Task: estimate the SevenNet-l3i5+D3(BJ) (machine-learned potential) result for tetragonal K2CdF2I2 (P4/mmm, No. 123).
Answer: formation energy per atom -2.0 eV per atom

Task: estimate the MACE-MPA-0 (machine-learned potential) result for hexagonal CuAl3 (P-6m2, No. 187).
Answer: formation energy per atom 0.0 eV per atom